transition-state theory on rev-vdW-DF2//r²SCAN+rVV10 (no better than guessing on published processes) gives the initial uptake of tricarbonyl(1,3-cyclohexadiene)ruthenium with no inhibitor on Cu2O(100) with 5.6 bridging OH per nm² (a model of copper's native oxide) versus amorphous SiO2 with 4.1 OH per nm² (precursor at 10 Pa) (remark: this method missed its lab check on sticking probabilities; first steps on ideal surfaces, not a film's selectivity; one patch of a glass that a learned potential made; the limits are for a further step that takes 1 s or no time; the slab has a lower form; this approach missed its lab check on selectivity; uptake on SiO2 may be too low) a lower limit of log10 of the uptake rate on oxidised Cu over that on SiO2 (150 °C) of -9.3, a lower limit of log10 of the uptake rate on oxidised Cu over that on SiO2 (250 °C) of -7.5, a lower limit of log10 of the uptake rate on oxidised Cu over that on SiO2 (350 °C) of -6.3, a upper limit of log10 of the uptake rate on oxidised Cu over that on SiO2 (150 °C) of 0.0, a upper limit of log10 of the uptake rate on oxidised Cu over that on SiO2 (250 °C) of 1.9 and a upper limit of log10 of the uptake rate on oxidised Cu over that on SiO2 (350 °C) of 1.3.